Computed values

When a (001) slab of Pb8Te (thickness: approx. 10 Å) is calculated with HSE06 (remark: doubtful: this k-mesh is coarse for a metal), the workfunction is 3.85 eV.